DFT results

According to rev-vdW-DF2, CF2O adsorbed on Rh(100) (remark: this method missed its lab check; some starts fell apart, so it may be short-lived) has an adsorption energy ΔE_ads (exothermic negative) of -0.75 eV and a ΔEf [H2O(g)/CH4(g)/HF(g)/H2(g) reference] of 2.01 eV.
According to r2SCAN+rVV10//rev-vdW-DF2, chlorine adatom on Si-terminated NiSi2(111) bearing 10.4 preadsorbed Si atoms per square nanometre (1.15 nm² cell) (remark: the same calculation in rev-vdW-DF2 missed its lab check on clean surfaces) has an adsorption energy ΔE_ads (exothermic negative) of -3.85 eV and a change in adsorbate binding energy from the clean surface (positive = weakened, negative = strengthened) of -0.18 eV.
According to rev-vdW-DF2//r2SCAN+rVV10, CHF3 adsorbed on hydroxylated m-HfO2(001), 7.6 bridging OH nm⁻² (coverage 0.95 per nm², intact) (remark: not checked against measurements) has an adsorbate binding energy Eb (more negative = stronger binding) of -0.34 eV.
According to optB88-vdW//rev-vdW-DF2, adsorbed CH3 on Ru(0001) bearing 1.3 preadsorbed 1,1,1,5,5,5-hexafluoroacetylacetonate (hfac) groups per nm² (1.59 nm² cell, hfac: hexafluoroacetylacetonate) (remark: the same calculation in rev-vdW-DF2 missed its lab check on clean surfaces) has an adsorption energy ΔE_ads (exothermic negative) of -2.45 eV.
At the RPBE//rev-vdW-DF2 level, CH3CH2I on EtCp-precovered Mo(110) (2.3 EtCp/nm²) (1.75 nm² cell) (remark: the same calculation in rev-vdW-DF2 missed its lab check on clean surfaces) shows an adsorption energy ΔE_ads (exothermic negative) of 0.54 eV.
According to r2SCAN+rVV10//rev-vdW-DF2, Si3H8 adsorbed on Si-terminated IrSi(011) (b < a < c) precovered with 7.6 Cl nm⁻² (1.57 nm² cell) (remark: the same calculation in rev-vdW-DF2 missed its lab check on clean surfaces) has an adsorption energy ΔE_ads (exothermic negative) of -0.35 eV.
At the optB88-vdW//rev-vdW-DF2 level, Co(CH2CHCH2)(CO)3* on Si-terminated CoSi2(111) precovered with 16.1 Si*/nm² (1.49 nm² cell) (remark: the same calculation in rev-vdW-DF2 missed its lab check on clean surfaces) shows an adsorption energy ΔE_ads (exothermic negative) of -1.05 eV.
At the optB88-vdW//rev-vdW-DF2 level, Cu(acac)2 adsorbed on Al-terminated θ-CuAl2(001) precovered with 2.7 CH3CH(CH2)CH3 per nm² (1.83 nm² cell, acac: acetylacetonate) (remark: the same calculation in rev-vdW-DF2 missed its lab check on clean surfaces; the surface itself rearranges; the layer rearranges into a higher form than its reference, and a lower one may exist; it may split as it lands; the search may have missed a lower arrangement of the layer) shows an adsorption energy ΔE_ads (exothermic negative) of -4.91 eV.